DFT results

HfO₂-on-silicon system with (001) substrate orientation, added B atom (bonded to 1 O at 1.33 Å and 2 Si at 2.04 to 2.05 Å; 1.1 Å into the Si from the interface) at a Si dangling bond (backed by two Si and one O) with B in place of the Si (charge 0; 1.1 Å into the Si from the interface) in a stack | HSE06 (remark: one small model of the interface) | boron partial atomic charge (IAO scheme, ground state): 0.03 e